Calculations on Rh on Hf's site in monoclinic HfO2 in P21/c (charge +2, spin 3/2, about C1 symmetry) with r²SCAN on HSE06 geometries (remark: a lower, rearranged state exists) yield a total net spin on hafnium atoms of -0.03 electrons, a total net spin on oxygen atoms of 1.92 electrons and a total net spin on rhodium atoms of 1.11 electrons.
Calculations on Sr on Hf's site in HfZrO4 in Pc (polar orthorhombic phase, Hf and Zr in alternate (001) planes, charge -1, spin 1/2, about C1 symmetry) with DD-PBE0 on HSE06 geometries (remark: this charge is never the stable one) yield a total net spin on hafnium atoms of -0.02 electrons, a total net spin on oxygen atoms of 1.00 electrons, a total net spin on strontium atoms of 0.02 electrons and a total net spin on zirconium atoms of -0.01 electrons.